When Zr-doped Σ3 (111)[1$\bar{1}$0] symmetric tilt grain boundary of fcc Al (area per solute atom of 0.83 nm²) is calculated with GGA-PBEsol (remark: the same calculation in r2SCAN missed its lab check; may depend on the cell's size), the segregation energy at the most stable site, relative to a substitutional site in bulk Al (negative = favorable segregation) is -0.12 eV.